First-principles data

According to r2SCAN on HSE06 geometries, a La_Al-Hf_Al pair in α-aluminum oxide (R-3c, rhombohedral) (+2 charge state, S = 1/2, symmetry close to C1) has a summed spin population Σρ(Al) of -0.01 electrons, a summed spin population Σρ(Hf) of 0.00 electrons, a summed spin population Σρ(La) of 0.04 electrons and a summed spin population Σρ(O) of 0.98 electrons. At the DD-PBE0 on HSE06 geometries level, a H_i-Zn_Al pair in AlN (aluminum nitride) (q = -1, S = 1/2, approximate Cs symmetry) (remark: this charge is never the stable one) shows a summed spin population Σρ(Al) of 0.08 electrons, a summed spin population Σρ(H) of 0.54 electrons, a summed spin population Σρ(N) of 0.39 electrons and a summed spin population Σρ(Zn) of 0.00 electrons.